Simulation summary

Q: What does PBEsol give for Si: silicon with 1 As and 1 B added, and 3 Si removed, structure 389fe6?
A: The total energy change from the initial state is -0.19 eV.